First-principles data

compound  space group  case  method  remark  result
tetragonal In (001)/HfO₂ (010) (Pbca) interface  -  -  r2SCAN+rVV10  -  d_min (film–substrate) 2.25 Å; interface dipole Δ -0.164 eV
ZnHf₂N  #194  (101̄1) face  DFT-PBEsol  -  surface energy 1.85 J m⁻²
1L-MoTe₂/1L-WSi₂N₄  -  -  r2SCAN+rVV10 with HSE06 band edges  -  conduction band lineup (MoTe₂ measured from WSi₂N₄) -0.697 eV
GaN with an a-SiO₀.₈N₀.₈ overlayer  -  -  r2SCAN with hybrid band edges  a learned potential made the glass  valence band lineup (GaN measured from SiO0.8N0.8) 0.0600 eV
orthorhombic Y₃Ge₅ (010)/monoclinic Bi₂O₃ (010) interface  -  -  r2SCAN+rVV10  this method failed a lab check: work of separation  interface separation energy 1.55 J m⁻²
rhombohedral IrF₃ (011̄2)/monoclinic InTaO₄ (010) interface  -  -  r2SCAN+rVV10  -  interface separation energy 1.59 J m⁻²; d_min (film–substrate) 2.10 Å; interface dipole Δ 1.62 eV
trigonal NiTe₂ (0001)/cubic OsSi (100) interface  -  -  r2SCAN+rVV10  -  d_min (film–substrate) 2.54 Å; interface dipole Δ -0.191 eV
cubic Cu₂O (110)/cubic K₃OI (110) interface  -  -  r2SCAN+rVV10  -  interface separation energy 1.48 J m⁻²; d_min (film–substrate) 1.77 Å; interface dipole Δ 3.16 eV
cubic AlP (110)/cubic GaP (110) interface  -  -  r2SCAN+rVV10  -  interface separation energy 2.22 J m⁻²; d_min (film–substrate) 2.35 Å; interface dipole Δ -0.150 eV
SnO₂ (101) covered by Co (0001)  -  -  r2SCAN+rVV10  -  separation between the metal and substrate slabs 1.49 Å
monoclinic Zn₂V₂O₇ (110)/monoclinic GdTaO₄ (010) interface  -  -  r2SCAN+rVV10  -  interface separation energy 1.85 J m⁻²; d_min (film–substrate) 2.01 Å; interface dipole Δ -0.0291 eV
cubic Ag (110)/tetragonal Nb₂₁S₈ (110) interface  -  -  r2SCAN+rVV10  -  interface separation energy 2.77 J m⁻²; d_min (film–substrate) 2.74 Å; ΔΦ (Ag relative to Nb₂₁S₈) 0.604 eV